Computed values

## monoclinic NbTaCd2O7 (Cm, No. 8)
r2SCAN-L results
remark: doubtful
hole mass (harmonic mean over directions): 1.835 m_e

## cubic AgPd3 (Pm-3m, No. 221), (311) face, 10.6 Å film
DFT-HSE06 results
density of states within about 0.2 eV of the Fermi level: 0.679 states/eV per atom

## La2ScTiO6 (P21/c), (010) surface, 5.7 Å film
DFT-r2SCAN results
ionization energy: 2.91 eV

## delafossite CuYO2 (R-3m, No. 166), niobium-for-copper substitution (Nb(Cu)), 14.3% Nb
MS1 results
remark: doubtful: the cells may differ in a second way, such as a distortion that only some of them made, so their differences needn't come from the stated change
theoretical widest gap near the Fermi level: 0.609 eV
theoretical gap between filled and empty levels: 0.478 eV
measured: undoped CuYO2 (phase not stated): optical gap 3.5 eV

## rhombohedral Zr3N2 (R3m, No. 160), neutral nitrogen vacancy (V(N)) (site 2 of 2), 35-atom cell
DFT-r2SCAN results
density of states within about 0.4 eV of the Fermi level: 0.567 states/eV per atom

## orthorhombic ZrAgYS4 (Imma, No. 74), iodine-for-sulfur substitution (I(S)) (next to 1 Ag, 2 Y and 1 Zr), 1 in 16
MS-B86bl results
remark: doubtful: it includes the strain energy of another functional's geometry
substitution energy: 1.10 eV

## orthorhombic AlPt3Ca2Si4 (C222, No. 21), palladium-for-platinum substitution (Pd(Pt)) (4-fold site), 1 in 9
PET-OMat-S (machine-learned potential) results
substitution energy: 0.36 eV

## monoclinic WV2Si5Ge (C2, No. 5)
vdW-DF3-opt1 results
remark: doubtful: it includes the strain energy of another functional's geometry
formation energy: -0.35 eV per atom

## tetragonal AlCuIrRu (P4mm, No. 99), (110) face, 8.1 Å film
vdW-DF3-opt1 results
remark: doubtful: it includes the strain energy of another functional's geometry
surface energy: 2.28 J/m²

## Ga3Al2BAs6 (P3m1), neutral As vacancy (site 2 of 6), 48-atom cell
vdW-DF2 results
remark: doubtful: the moment doesn't fit the electron count, so bands are partly filled on this k-mesh
net spin moment of the cell: 0.766 μB
largest spin moment on one atom: 0.035 μB

## hexagonal Co2NiGe2 (P-6m2, No. 187)
DFT-r2SCAN results
remark: not the ground state
magnetic moment: 0.50 μB per atom

## Zr6CuBi2 (P31m), Sb substituting for Bi, 1 in 6
DFT-HSE06 results
substitution energy: -0.93 eV

## monoclinic K2N2Cl (C2/m, No. 12)
DFT-r2SCAN results
density of states within about 0.2 eV of the Fermi level: 0.523 states/eV per atom

## CsCuF3 (P4/mbm), (100) surface, 9.7 Å film
DFT-r2SCAN results
remark: doubtful
surface energy: 0.31 J/m²

## tetragonal BiCa4Sb3Se8F4 (I4mm, No. 107)
rev-vdW-DF2 results
energy of mixing from CaBiSe2F and CaSbSe2F in the P4/nmm structure: 2.118 meV/atom

## Cd2SnO4 (Pbam), (110) surface, 9.7 Å film
vdW-DF3-opt2 results
theoretical band gap: 0.20 eV

## orthorhombic GaPt2CaSi (Cmme, No. 67)
DFT-r2SCAN results
lattice constant a: 5.876 Å
lattice constant b: 5.917 Å
lattice constant c: 10.33 Å

## trigonal Zn2BaSb2 (P-3m1, No. 164), (11-20) face, 9.1 Å film
optB88-vdW results
electron affinity: 2.62 eV

## tetragonal GeP (I4mm, No. 107), neutral germanium vacancy (V(Ge)), 32-atom cell, Ge-rich
DFT-PBEsol results
remark: doubtful
formation energy: 1.58 eV

## hexagonal Hf4SbAs2P (P-6m2, No. 187)
DFT-PBEsol results
volume: 19.8 Å³ per atom

## orthorhombic Al7SiP6As2 (Imm2, No. 44), middle pair
DFT-PBEsol results
remark: doubtful: the reference from which the result counts may be unsound
interaction energy of the pair (negative for attraction): 0.063 eV

## HfZr3CN3 (P4mm), neutral Zr vacancy (next to 4 C and 2 N), 32-atom cell
DFT-PBEsol results
density of states within about 0.4 eV of the Fermi level: 0.238 states/eV per atom

## YWN3 (C2/m)
HSE12s results
remark: doubtful
hole mass (harmonic mean over directions): 1.324 m_e

## β-Cr2N, arsenic-for-nitrogen substitution (As(N)) (site 1 of 2), 16.7% As
PBEsol+DMFT results
largest lasting moment of a d shell in the paramagnet: 0.620 μB
largest instantaneous moment of a d shell: 2.134 μB

## MgZn2S2Se (Imm2), (100) surface, 9.7 Å film
DFT-HSE06 results
electron affinity: 3.18 eV

## monoclinic Sn4Au4Cu3In (C2/m, No. 12), (100) face, 19.9 Å film
DFT-PBEsol results
density of states within about 0.2 eV of the Fermi level: 0.332 states/eV per atom

## Ta2Ni3 (P4/nmm), (110) surface, 4.4 Å film
optPBE-vdW results
density of states within about 0.2 eV of the Fermi level: 0.711 states/eV per atom

## rhombohedral Ni3Pt (R-3m, No. 166), (11-20) face, 5.2 Å film
DFT (LDA) results
magnetic moment: 0.61 μB per atom

## Ag3Cu4 (R-3m)
DFT-PBEsol results
elastic constant C33: 211.6 GPa
elastic constant C44: 34.95 GPa
Poisson's ratio (Hill average): 0.372
longitudinal speed of sound in a polycrystal: 4.399 km/s
transverse speed of sound in a polycrystal: 1.984 km/s
elastic Debye temperature: 277.6 K

## orthorhombic Zn6TiZr5 (Cmmm, No. 65), (010) face, 13.8 Å film
DFT-HSE06 results
work function: 3.96 eV

## monoclinic VTiNb2S5O3 (Cm, No. 8)
DFT-r2SCAN results
formation energy: -1.74 eV per atom

## hexagonal Sc8Te (P-62m, No. 189), (10-10) face, 14.5 Å film
r2SCAN+SOC results
work function: 3.38 eV